## Pb3GeSn2S2Se4 (space group Amm2, orthorhombic)
SevenNet-0 (machine-learned potential) results
highest zone-centre vibration of the computed cell: 210.5 cm⁻¹